First-principles data

## BaTaO3 (barium tantalum oxide) (space group R-3m)
PBEsol results
lattice parameter a: 5.772 angstrom
unit-cell edge length c: 7.076 angstrom
volumetric mass density: 8.936 g/cm³
mean distance to the closest neighbouring atom: 2.210 angstrom
Ba–neighbour distance averaged over the 12 closest atoms: 2.887 angstrom

## Ni-Sn-Bi compound Ni3Sn2Bi2 (space group C2/m), (110) facet, 7.7 Å film
LDA results
density of states within about 0.2 eV of the Fermi energy: 0.497 states/eV per atom

## Ba-Ga-Sn compound BaGa3Sn2 (space group P-3m1)
r²SCAN results
cell volume per atom: 26.2 Å³ per atom

## MgSnZn8O10 (space group P-4)
PBEsol results
remark: doubtful
harmonic average of the effective mass of holes over crystal directions: 1.991 m0

## C3Si7 (space group Imm2)
PBE results
density of states within about 0.4 eV of the Fermi energy: 0.184 states/eV per atom
highest Γ-point phonon frequency of the simulation cell: 804.3 cm^-1

## BiSbTe3, Pb-for-Bi substitution (Pb_Bi) in a sheet, 1 in 4
PBE+D3(BJ) results
theoretical largest energy gap near the Fermi level: 0.812 eV
theoretical E_gap (HOMO-LUMO): 0.000 eV

## Sn3SiGeC3 (space group P3m1)
revPBE results
theoretical band-gap energy: 0.00 eV

## willemite-II Si3N4, In-for-Si substitution (In_Si), 16.7% In
LDA results
remark: doubtful: the moment doesn't fit the electron count, so bands are partly filled on this k-mesh
net spin magnetisation per cell: 0.857 μ_B
highest spin moment of any atom: 0.097 μ_B

## chalcopyrite ZnSnSb2(110), 6.6 Å film
SCAN results
workfunction: 4.80 eV

## ordered Hf0.5Zr0.5O2 (space group P-4m2), neutral Zr vacancy (V_Zr), under +2.4% of biaxial strain in the (001) plane, 24-atom cell
LDA results
net spin magnetisation per cell: 4 μ_B
highest spin moment of any atom: 0.379 μ_B

## InGa2PSb2 (space group P3m1), neutral Ga-on-Sb antisite (Ga_Sb) (next to 3 Ga and 1 In), 24-atom cell, from the pure elements
PBE results
remark: doubtful
formation energy E_f: 0.89 eV

## PtSe (platinum selenide) (space group P4_2/mmc)
r2SCAN+SOC results
density of states within about 0.4 eV of the Fermi energy: 0.170 states/eV per atom

## Li2PdH4 (lithium palladium hydride) (space group I4/mmm), (101) facet, 7.4 Å film
PBEsol results
remark: doubtful: it includes the strain energy of another functional's geometry
specific surface energy: 0.28 J/m2

## monoclinic GaAlO3 (space group C2/m), (100) surface, 11.8 Å film
PBEsol results
ionization potential (IP): 7.18 eV

## CoFe, (11-20) film, about 9 Å thick, with Ti for the outermost Fe
PBE results
remark: doubtful: the cells may differ in a second way, such as a distortion that only some of them made, so their differences needn't come from the stated change
workfunction: 3.62 eV

## MgCd2SeTe2(11-20) (space group P3m1), 8.9 Å film
MACE-MPA-0 (machine-learned potential) results
specific surface energy: 0.19 J/m2

## hcp Ti(0001), 9.3 Å film
LDA results
density of states within about 0.2 eV of the Fermi energy: 1.753 states/eV per atom

## NbN (niobium nitride) (space group I4_1md), neutral N vacancy (V_N), 36-atom cell
PBE results
average nearest-neighbor outward relaxation at the defect site: 0.017 angstrom
maximum host-atom displacement Δr_max: 0.028 angstrom

## Sn2PbSi (tin lead silicide) (space group P2_1/m), (010) facet, 4.4 Å film
PET-MAD-S 1.6 (machine-learned potential) results
specific surface energy: 0.49 J/m2

## Nb-Ni-Zn compound Nb3NiZn (space group I4mm), (110) facet, 9.3 Å film
LDA results
density of states within about 0.2 eV of the Fermi energy: 0.877 states/eV per atom

## ε-TaN(10-10) (space group P-62m), 15.1 Å film
PW91 results
theoretical band-gap energy: 0.00 eV
measured: bulk TaN (ε, hexagonal, P-62m): band gap = 0 eV (a metal, no gap)

## LiSbSe2, Cl-for-Se substitution (Cl_Se) (6-fold site) in a sheet, 1 in 16
PBE results
theoretical E_gap (HOMO-LUMO): 0.000 eV

## LaRhGe3 (lanthanum rhodium germanide) (space group I4mm), (100) facet, 6.6 Å film
r2SCAN+rVV10 results
remark: doubtful: it includes the strain energy of another functional's geometry
specific surface energy: 1.22 J/m2

## ordered W0.5Mo0.5N (space group P-6m2)
PBE results
remark: doubtful: it includes the strain energy of another functional's geometry
formation energy per atom: -0.21 eV per atom

## GeSc2Te4(100) (space group I-4m2), 8.9 Å film
PBE results
electron affinity χ: 4.16 eV

## SnSi7 (space group R3m), Al substituting for Si (site 7 of 7), 14.3% Al
PBEsol results
lattice parameter a: 3.920 angstrom
unit-cell edge length c: 40.10 angstrom
⟨d_NN⟩ (dopant site, 4-fold coordination): 2.513 angstrom
volume change per atom: 2.891 %

## Li-Bi compound Li3Bi (space group Immm)
r2SCAN+SOC results
cell volume per atom: 18.8 Å³ per atom

## ordered Cd0.5Zn0.5Cl2 (space group C2/m)
PBE+D3(BJ) results
lattice parameter a: 11.84 angstrom
lattice constant b: 3.691 angstrom
unit-cell edge length c: 6.458 angstrom
volumetric mass density: 3.829 g/cm³
mean distance to the closest neighbouring atom: 2.511 angstrom
interaxial angle β in the conventional cell: 100.9 °

## HfZr2Ti3N6 (hafnium zirconium titanium nitride) (space group C2/m)
PBEsol results
minimum interatomic distance: 2.048 angstrom

## MgZnSiO4 (space group Imma)
MACE-MPA-0 (machine-learned potential) results
polycrystalline shear modulus in the Voigt-Reuss-Hill approximation: 87.67 GPa
Young's modulus E in the Hill approximation: 224.0 GPa
Poisson's ratio (Hill): 0.277
polycrystalline longitudinal elastic wave velocity v_l: 8.104 km/s
isotropic aggregate V_S: 4.497 km/s
Debye temperature Θ_D from the average sound velocity: 693.5 K

## Si4Ge3C (space group P-43m), neutral C-on-Si antisite (C_Si), 64-atom cell
PBEsol results
maximum host-atom displacement Δr_max: 0.362 angstrom

## TiNbGe2 (titanium niobium germanide) (space group Cmmm), (010) facet, 9.4 Å film
WC results
remark: doubtful: it includes the strain energy of another functional's geometry
specific surface energy: 1.21 J/m2